tetragonal Rh2 Si2 Y1 in I4/mmm by r2SCAN + Boltzmann transport (remark: this method missed its lab check) → ρa(673 K), phonon-limited 57.3 uOhm cm, phonon-limited electrical resistivity along c at 673 K 27.3 uOhm cm, ρph,avg at 673 K (average over directions) 41.9 uOhm cm
titanium tin carbide MAX phase by RPBE + Boltzmann transport (remark: the same calculation in r2SCAN missed its lab check) → ρa(673 K), phonon-limited 31.5 uOhm cm, phonon-limited electrical resistivity along c at 673 K 81.4 uOhm cm, ρph,avg at 673 K (average over directions) 39.6 uOhm cm
alpha-titanium silicon carbide by r2SCAN + Boltzmann transport (remark: this method missed its lab check) → ρa(673 K), phonon-limited 44.4 uOhm cm, phonon-limited electrical resistivity along c at 673 K 60.0 uOhm cm, ρph,avg at 673 K (average over directions) 48.6 uOhm cm
B33 ZrAl by r2SCAN + spin-orbit coupling + Boltzmann transport (remark: the same calculation in r2SCAN missed its lab check) → ρa(673 K), phonon-limited 40.9 uOhm cm, electron-phonon resistivity at 673 K along [010] 109 uOhm cm, phonon-limited electrical resistivity along c at 673 K 95.2 uOhm cm, ρph,avg at 673 K (average over directions) 68.0 uOhm cm